DFT results

With r2SCAN, we obtain for SrBi2O6 [P-31m] (at 7.5 GPa) a hole mass (harmonic mean over directions) of 3.312 m_e. With r2SCAN, we obtain for CdSiN2 [#122] (-1.2% biaxial strain parallel to (001)) a hole mass (harmonic mean over directions) of 1.024 m_e, an energy relative to the unstrained cell of 2.461 meV/atom and a mean in-plane stress, positive in tension of -2.720 GPa. Calculations on barium lanthanum tantalum oxide (Ba2LaTaO6) [#12] (-0.5% uniaxial deformation along [100]) with PBEsol (remark: doubtful) yield a hole mass (harmonic mean over directions) of 1.397 m_e. Calculations on Pb2CdS2Se [#44] with GLLB-SC yield a hole mass (harmonic mean over directions) of 0.289 m_e. Calculations on calcium indium bromide (CaInBr3) [#160] with r2SCAN (remark: doubtful) yield a hole mass (harmonic mean over directions) of 2.890 m_e. Calculations on RhSi4O10 [#130] with LDA+U yield a hole mass (harmonic mean over directions) of 3.568 m_e and a largest spin moment on one atom of 1.647 μB. Calculations on KPH [#1] with vdW-DF2 (remark: doubtful) yield a hole mass (harmonic mean over directions) of 1.879 m_e. Calculations on WO3 [P-421m] (-0.8% uniaxial strain along [001]) with PBEsol (remark: doubtful) yield a hole mass (harmonic mean over directions) of 1.700 m_e.